Si46N32C26H28 model of a-SiCN:H at 21 at% H, reaction Si-C + HCl → Si-Cl + H-C of one molecule with one Si-C bond, at one 1.96 Å bond picked for a low transition state and as typical, with the attacked Si bonded to 2 N and 2 C, and the leaving C to 1 H and 3 Si at angles of 106°, 114° and 120° to the bond, before the molecule comes / r2SCAN+rVV10 (remark: the glass is a bond-switching model) / Bader charge of the attacked Si: 2.86 e / Bader charge of the leaving C: -1.97 e
Si40O40N18C10H14 model of amorphous SiOCN with 11 at.% hydrogen, reaction Si-C + CH3OH → Si-OCH3 + H-C of one molecule with one Si-C bond, at one 1.91 Å bond picked for a low transition state, with the attacked Si bonded to 1 O and 3 C, and the leaving C to 4 Si at angles of 106°, 107° and 122° to the bond, with the molecule beside it, before it reacts / r2SCAN+rVV10 (remark: the glass is a bond-switching model) / Bader charge of the attacked Si: 2.88 e / Bader charge of the leaving C: -2.78 e / Bader charge of the molecule's O: -1.18 e / Bader charge of the transferred H: 0.61 e